Calculated properties

With r2SCAN+rVV10, we obtain for Ni2CuAl4 (I4/mmm) a volume per atom of 13 Å^3/atom.
Calculations on Mn2InSn (P4/mmm) with PET-OMat-S (machine-learned potential) (remark: not the ground state; without LO-TO splitting) yield an ω_max(Γ) of 192 cm⁻¹.